crystal  space group  case  theory  remark  result
alpha-aluminum oxide  R3̄c, No. 167  nitrogen on the oxygen site, -1 charge state, 1 × 10²⁰ defects per cm³, excluding scattering by free carriers, isotropic average  HSE06 (partly with r²SCAN force constants) + T-matrix and Boltzmann transport  the same calculation in r2SCAN missed its lab check on dopants that give free carriers; the defect's scattering is probably a little low  lattice thermal conductivity at room temperature with defect scattering from force-constant changes only 36.0 W/mK
beta-silicon nitride  -  arsenic on the silicon site, As relaxed into a vacancy–As_i-like complex with q = -1, phonon–electron scattering omitted, directional avg.  PBEsol (partly with r²SCAN force constants) + T-matrix and Boltzmann transport  the same calculation in r2SCAN missed its lab check on dopants that give free carriers; the defect's scattering is probably a little low; may not be converged in the phonon mesh; this method makes the pure crystal's conductivity far too high  κ_lat(300 K) at a defect concentration of 1×10¹⁷ cm⁻³ 162 W/mK; phonon thermal conductivity at room temperature and a defect density of 1 × 10¹⁸ cm⁻³ 158 W/mK; lattice thermal conductivity at room temperature for a defect concentration of 1 × 10¹⁹ cm⁻³ 132 W/mK; lattice thermal conductivity at room temperature for a defect concentration of 1 × 10²⁰ cm⁻³ 67.8 W/mK; lattice thermal conductivity κ_L (300 K, 1e21 defects/cm³) 25.2 W/mK
4H-SiC  P63mc  La on Si's site, 4H polytype, quasi-cubic (k) Si site, charge -1, no free-carrier scattering, 1e20 defects/cm³  HSE06 (partly with r²SCAN force constants) + T-matrix and Boltzmann transport  the same calculation in r2SCAN missed its lab check on dopants that give free carriers; the defect's scattering is probably a little low; from a small supercell, whose images affect the defect strongly  κ_L (⊥ c, 300 K) 137 W/mK; lattice thermal conductivity along the c axis at room temperature 121 W/mK
aluminum nitride  -  sodium on the aluminum site, q = -2, defect density 1×10²⁰ cm⁻³, without phonon-carrier scattering  PBEsol (partly with r²SCAN force constants) + T-matrix and Boltzmann transport  the same calculation in r2SCAN missed its lab check on dopants that give free carriers; the defect's scattering is probably a little low  κ_L (⊥ c, 300 K) 163 W/mK; lattice thermal conductivity along the c axis at room temperature 150 W/mK
zinc-blende GeSi  F-43m  Au on Si's site, ordered model, charge -1, no free-carrier scattering, 1e20 defects/cm³  r²SCAN + T-matrix and Boltzmann transport  this method missed its lab check on dopants that give free carriers; rough, as its electronic state depends on the k-points; the real, disordered material conducts heat much less well; sensitive to a small gap between the defect's levels  LTC at room temperature with the defect modelled solely by its mass difference ΔM 41.0 W/mK; lattice thermal conductivity at room temperature with defect scattering from force-constant changes only 33.0 W/mK
indium gallium zinc oxide  R3m, No. 160  tantalum on the zinc site, orientationally averaged, ordered configuration, 1×10²⁰ cm⁻³ defects in the +3 charge state, without scattering by free carriers  HSE06 (partly with r²SCAN force constants) + T-matrix and Boltzmann transport  the same calculation in r2SCAN missed its lab check on dopants that give free carriers; the real, disordered material conducts heat much less well  LTC at room temperature with the defect modelled solely by its mass difference ΔM 19.7 W/mK
indium(III) phosphide  -  antimony on the indium site, charge state +1, 1 unpaired electron, free-carrier scattering neglected, defect concentration 1 × 10²⁰ cm⁻³  PBEsol (partly with r²SCAN force constants) + T-matrix and Boltzmann transport  the same calculation in r2SCAN missed its lab check on dopants that give free carriers; the defect's scattering is probably a little low; leaves out scattering by the defect's spin or reorientation; from a small supercell, whose images affect the defect strongly  lattice thermal conductivity at room temperature with a boundary scattering length of 20 nm 3.63 W/mK; lattice thermal conductivity at room temperature with a boundary scattering length of 100 nm 7.49 W/mK; lattice thermal conductivity at room temperature with a boundary scattering length of 1000 nm 13.0 W/mK
beta-Ga2O3  C2/m  Ca on Ga's site, octahedral Ga site, charge -1, no free-carrier scattering, 1e20 defects/cm³, averaged over directions  PBEsol (partly with r²SCAN force constants) + T-matrix and Boltzmann transport  the same calculation in r2SCAN missed its lab check on dopants that give free carriers  LTC at room temperature with the defect modelled solely by its mass difference ΔM 16.7 W/mK
zinc(II) oxide  -  sulfur on the oxygen site, charge state 0, defect concentration 1×10²⁰ cm⁻³, orientational average  PBEsol (partly with r²SCAN force constants) + T-matrix and Boltzmann transport  the same calculation in r2SCAN missed its lab check  lattice thermal conductivity at room temperature with a boundary scattering length of 20 nm 9.29 W/mK; lattice thermal conductivity at room temperature with a boundary scattering length of 100 nm 17.3 W/mK; lattice thermal conductivity at room temperature with a boundary scattering length of 1000 nm 27.8 W/mK
MgO  Fm-3m  Ni on Mg's site, neutral, 2 unpaired electrons, 1e20 defects/cm³  r²SCAN + T-matrix and Boltzmann transport  this method missed its lab check; leaves out scattering by the defect's spin or reorientation  lattice thermal conductivity at room temperature with a boundary scattering length of 20 nm 18.1 W/mK; lattice thermal conductivity at room temperature with a boundary scattering length of 100 nm 28.5 W/mK; lattice thermal conductivity at room temperature with a boundary scattering length of 1000 nm 37.8 W/mK
m-hafnia  -  nitrogen on the oxygen site, O site with CN = 3, q = -1, defect conc. 1E20/cm3, excl. free-carrier scattering, direction-averaged  HSE06 (partly with r²SCAN force constants) + T-matrix and Boltzmann transport  the same calculation in r2SCAN missed its lab check on dopants that give free carriers; the host's anharmonic force constants fit less well than usual  LTC at room temperature with the defect modelled solely by its mass difference ΔM 13.1 W/mK
gallium(III) arsenide  -  niobium on the gallium site, neutral charge state, spin magnetic moment 2 μ_B  HSE06 (partly with r²SCAN force constants) + T-matrix and Boltzmann transport  the same calculation in r2SCAN missed its lab check; leaves out scattering by the defect's spin or reorientation; from a small supercell, whose images affect the defect strongly  κ_lat(300 K) at a defect concentration of 1×10¹⁷ cm⁻³ 46.2 W/mK; phonon thermal conductivity at room temperature and a defect density of 1 × 10¹⁸ cm⁻³ 45.9 W/mK; lattice thermal conductivity at room temperature for a defect concentration of 1 × 10¹⁹ cm⁻³ 43.6 W/mK; lattice thermal conductivity at room temperature for a defect concentration of 1 × 10²⁰ cm⁻³ 32.6 W/mK; lattice thermal conductivity κ_L (300 K, 1e21 defects/cm³) 15.8 W/mK
bixbyite indium(III) oxide  -  iron on the indium site, S₆ In site, q = 0, 5 unpaired spins  HSE06 (partly with r²SCAN force constants) + T-matrix and Boltzmann transport  the same calculation in r2SCAN missed its lab check; leaves out scattering by the defect's spin or reorientation  κ_lat(300 K) at a defect concentration of 1×10¹⁷ cm⁻³ 12.8 W/mK; phonon thermal conductivity at room temperature and a defect density of 1 × 10¹⁸ cm⁻³ 12.8 W/mK; lattice thermal conductivity at room temperature for a defect concentration of 1 × 10¹⁹ cm⁻³ 12.7 W/mK; lattice thermal conductivity at room temperature for a defect concentration of 1 × 10²⁰ cm⁻³ 12.4 W/mK; lattice thermal conductivity κ_L (300 K, 1e21 defects/cm³) 10.6 W/mK
carbon  Fd3̄m, No. 227  substitutional niobium impurity, defect charge +1, Nb in a relaxed off-site position, scattering by free carriers excluded, 1e20 defects per cm³  r²SCAN + T-matrix and Boltzmann transport  this method missed its lab check on dopants that give free carriers  LTC at room temperature with the defect modelled solely by its mass difference ΔM 558 W/mK; lattice thermal conductivity at room temperature with defect scattering from force-constant changes only 743 W/mK
zinc-blende AlP  F-43m  W on Al's site, charge +1, 2 unpaired electrons, no free-carrier scattering, 1e20 defects/cm³  PBEsol (partly with r²SCAN force constants) + T-matrix and Boltzmann transport  the same calculation in r2SCAN missed its lab check on dopants that give free carriers; the defect's scattering is probably a little low; leaves out scattering by the defect's spin or reorientation  lattice thermal conductivity at room temperature with a boundary scattering length of 20 nm 8.70 W/mK; lattice thermal conductivity at room temperature with a boundary scattering length of 100 nm 15.3 W/mK; lattice thermal conductivity at room temperature with a boundary scattering length of 1000 nm 21.7 W/mK
alpha-beryllia  -  boron on the beryllium site, q = +1, defect density 1×10²⁰ cm⁻³, without phonon-carrier scattering  PBEsol (partly with r²SCAN force constants) + T-matrix and Boltzmann transport  the same calculation in r2SCAN missed its lab check on dopants that give free carriers; the defect's scattering is probably a little low  κ_L (⊥ c, 300 K) 274 W/mK; lattice thermal conductivity along the c axis at room temperature 272 W/mK
silicon  -  substitutional boron impurity, q = -1, defect density 1×10²⁰ cm⁻³, without phonon-carrier scattering  HSE06 (partly with r²SCAN force constants) + T-matrix and Boltzmann transport  the same calculation in r2SCAN missed its lab check on dopants that give free carriers  LTC at room temperature with the defect modelled solely by its mass difference ΔM 153 W/mK; lattice thermal conductivity at room temperature with defect scattering from force-constant changes only 149 W/mK
gallium(III) nitride  -  silicon on the gallium site, q = +1, without phonon-carrier scattering, orientational average  HSE06 (partly with r²SCAN force constants) + T-matrix and Boltzmann transport  the same calculation in r2SCAN missed its lab check on dopants that give free carriers; the defect's scattering is probably a little low  κ_lat(300 K) at a defect concentration of 1×10¹⁷ cm⁻³ 238 W/mK; phonon thermal conductivity at room temperature and a defect density of 1 × 10¹⁸ cm⁻³ 237 W/mK; lattice thermal conductivity at room temperature for a defect concentration of 1 × 10¹⁹ cm⁻³ 223 W/mK; lattice thermal conductivity at room temperature for a defect concentration of 1 × 10²⁰ cm⁻³ 166 W/mK; lattice thermal conductivity κ_L (300 K, 1e21 defects/cm³) 82.5 W/mK
gallium(III) phosphide  -  fluorine at an interstitial site, q = -1, defect density 1×10²⁰ cm⁻³, without phonon-carrier scattering  r²SCAN + T-matrix and Boltzmann transport  this method missed its lab check on dopants that give free carriers; the defect's scattering is probably a little low  LTC at room temperature with the defect modelled as massless and altering only the interatomic force constants 48.3 W/mK
gallium antimonide  -  germanium on the gallium site, q = +1, defect density 1×10²⁰ cm⁻³, without phonon-carrier scattering  r²SCAN + T-matrix and Boltzmann transport  this method missed its lab check on dopants that give free carriers; the defect's scattering is probably a little low; the change in the bonds probably reaches beyond the atoms calculated  lattice thermal conductivity at room temperature with a boundary scattering length of 20 nm 4.39 W/mK; lattice thermal conductivity at room temperature with a boundary scattering length of 100 nm 10.3 W/mK; lattice thermal conductivity at room temperature with a boundary scattering length of 1000 nm 22.0 W/mK
cubic boron arsenide  -  beryllium on the boron site, q = -1, defect density 1×10²⁰ cm⁻³, without phonon-carrier scattering  r²SCAN + T-matrix and Boltzmann transport  this method missed its lab check on dopants that give free carriers  lattice thermal conductivity at room temperature with a boundary scattering length of 20 nm 21.9 W/mK; lattice thermal conductivity at room temperature with a boundary scattering length of 100 nm 73.4 W/mK; lattice thermal conductivity at room temperature with a boundary scattering length of 1000 nm 192 W/mK